According to r²SCAN-L, AgIn₃ in No. 221 (remark: doubtful) has a density of electronic states g(E) within roughly 0.4 eV on either side of the Fermi level of 0.413 states/eV per atom.
According to GGA-PBEsol, a niobium atom occupying a titanium lattice site (next to 3 C and 1 N) in Ti₈C₃N₂ in No. 12 (1/16 substitution) has a density of electronic states g(E) within roughly 0.4 eV on either side of the Fermi level of 0.475 states/eV per atom.
According to mBEEF, a nickel atom occupying a copper lattice site in YCu₄Al₂ in No. 139 (1/16 substitution) has a density of electronic states g(E) within roughly 0.4 eV on either side of the Fermi level of 0.372 states/eV per atom.
At the WC level, a neutral zinc vacancy (site 1 of 3) in Mg₃La₂Zn₃ in No. 160 (32-atom supercell) shows a density of electronic states g(E) within roughly 0.4 eV on either side of the Fermi level of 0.503 states/eV per atom.
At the GGA-PBEsol level, Y₇Pd₂S₂ in No. 44 shows a density of electronic states g(E) within roughly 0.4 eV on either side of the Fermi level of 0.926 states/eV per atom.
At the GGA-PBEsol level, LaPd2Zn2 in Fmmm shows a density of electronic states g(E) within roughly 0.4 eV on either side of the Fermi level of 0.482 states/eV per atom, a polycrystalline shear modulus in the Voigt-Reuss-Hill approximation of 16.67 GPa, an aggregate Young's modulus Y (VRH) of 47.40 GPa, a ν (Hill average) of 0.421, an isotropic aggregate VP of 3.802 km/s and a vt (polycrystal) of 1.401 km/s.
According to r²SCAN, AuCu₄Zn₄ in No. 139 has a density of electronic states g(E) within roughly 0.4 eV on either side of the Fermi level of 0.261 states/eV per atom.
According to HSE, neutral antisite nickel on the tin sublattice in ZrPdNiSn in No. 216 (32-atom supercell) has a density of electronic states g(E) within roughly 0.4 eV on either side of the Fermi level of 0.373 states/eV per atom.